According to PBE0-D3(BJ)//ωB97X-D3(BJ), the VOCl$_{3}$·HN(CH$_{3}$)$_{2}$ reactant complex preceding gas-phase protolysis to VO(N(CH$_{3}$)$_{2}$)Cl$_{2}$ + HCl (S = 0) (remark: not checked against measurements) has a H$_{rel}$ (298 K, separated reactants as zero) of -78.1 kJ/mol.
According to r²SCAN+rVV10//rev-vdW-DF2, the reaction Si2Cl6* → 2 SiCl3* on Ni-terminated δ-Ni2Si(100) (axes b < a < c) precovered with 3.8 CO per nm² (1.05 nm² cell) (remark: the same calculation in rev-vdW-DF2 missed its lab check on clean surfaces' barriers; the layer rearranges into a higher form than its reference, and a lower one may exist; DFT didn't follow the whole path) has a barrier height from the adsorbed reactant to the transition state of 1.45 eV and an energy of the activated complex relative to the reactant in the gas phase of 0.72 eV.
According to DD-r²SCAN, interstitial N (N$_{i}$) in wurtzite aluminum nitride [#186] (total magnetization (μB): 1 for q = 0, 0 for q = -1) (remark: such values missed their lab check) has a photon energy of vertical emission on electron capture at charge 0, if radiative of 2.08 eV, an optical ionization energy (vertical) for electron detrapping from charge -1 of 4.78 eV, a vertical emission energy for radiative capture of a hole by the defect in charge state -1 of 1.86 eV and a vertical hole photoionization energy of the defect in charge state 0 of 4.57 eV.
According to HISS, hydrogen interstitial in low-density a-InGaZnO$_{4}$ with a density of 5.24 g cm⁻³ (structure 7, 168 atoms per cell, E$_{F}$ = E$_{C}$, μ = ½E(H$_{2}$)) (remark: a learned potential made the glass; not checked against measurements) has a ΔE$_{f}$ of the most stable configuration among the sites, q = +1 of -0.97 eV and a formation energy at the most stable site in charge state -1 (hydride only at charge -1) of -0.11 eV.
At the DFT (r2SCAN) level, Ni substituting for La (NiLa) in A-lanthana (total magnetization (μB): 6 for q = +3, 5 for q = +2) (remark: the same atoms are lower as another defect; the spin is unsure; one charge would lose its carrier to a band; the host also self-traps holes; such energies were too low in their lab check) shows a vertical hole photoionization energy of the defect in charge state +3 of 0.57 eV.
At the optB88-vdW//rev-vdW-DF2 level, CHCHCCHCC adsorbed on Ir(100) (remark: the same calculation in rev-vdW-DF2 missed its lab check) shows a reaction energy of formation from gaseous CH$_{4}$ and gaseous H$_{2}$ of 5.51 eV.
At the PBEsol on HSE06 geometries level, F substituting for O next to N substituting for O (FO–NO) in alpha-aluminum oxide [#167] (charge +1, spin 1/2, about C1 symmetry, nucleus: F with 3 Al at 1.89 to 2.16 Å, part of the defect, 2.66 Å from the atom with the most spin) shows a Voronoi atomic spin population ρ of -0.001 electrons.
According to PBE0-D3(BJ)//ωB97X-D3(BJ), the gas-phase dissociative ionization e⁻ + MnCp(CO)2(OH2) → Mn(CO)2(OH2)⁺ + Cp + 2 e⁻ (remark: not checked against measurements) has a thermodynamic threshold energy at 0 K of 9.18 eV.
At the rev-vdW-DF2//r²SCAN+rVV10 level, CO$_{2}$ adsorbate on a bare m-HfO$_{2}$(001) slab (molecular adsorption, coverage 0.95 nm⁻²) (remark: the surface is metastable, as it has a lower form) shows an adsorption energy E$_{ads}$ (negative = exothermic) of -1.85 eV.
According to PBEsol ΔSCF on r²SCAN+rVV10 geometries, a C atom (bonded to 3 H and C; one of 4 alike) of intact adsorbed Hf(NEtMe)4 on a-SiO$_{2}$ (4.1 F/nm²) (surface coverage 0.69 nm⁻²) (remark: its lab check passed, but had no case like this; one small patch, and a learned potential made the glass; the surface is metastable, as it has a lower form) has a binding energy E$_{b}$ of the carbon 1s level with respect to the vacuum level of the surface without adsorbates (calibrated to one measured line) of 290.56 eV.
According to a mean-field microkinetic model on rev-vdW-DF2 (worse than guessing on published processes), thermal ALD of Ni on Ni(111) from Ni(iPr-dad)2, then O2, then H2 (doses: 10 Pa for 2 s then 100 Pa for 10 s then 100 Pa for 10 s, with 5 s purges, iPr-dad: 1,4-diisopropyl-1,4-diazabutadiene) (remark: this model missed its lab check; may miss an oxide, with no Hubbard U; the model has no sink for the precursor's carbon, so any that stays limits growth; self-limited growth, with solid C favoured) has a net GPC (Ni, 200 °C) of 0.31 atoms/nm².
According to hybrid DFT (HSE06), Zn substituting for Ga next to interstitial H (Zn$_{Ga}$–H$_{i}$) in gallium antimonide-I (lowest-energy structure taken separately for each charge) (remark: not checked against measurements) has a change in defect formation energy at -1.5% volumetric strain under hydrostatic deformation, charge state 0 of 60 meV, a change in defect formation energy at +1.5% volumetric strain under hydrostatic deformation, charge state 0 of -59 meV, a strain-induced change in formation energy of the defect in charge state 0, most favourable orientation, (001) biaxial strain of +2% of -99 meV, a formation enthalpy change of the defect in charge state 0 with uniaxial loading along [110] to -1% strain, preferred orientation of 18 meV and a formation enthalpy change of the defect in charge state 0 with uniaxial loading along [110] to +1% strain, preferred orientation of -29 meV.